Computed values

compound	symmetry	case	functional	electron affinity [eV]
Mn2NiO8	P-3	sheet, 1 layer	DFT-r2SCAN	7.03
CaSn2Te3	Immm	(001) surface, 13.4 Å film	DFT-HSE06	4.38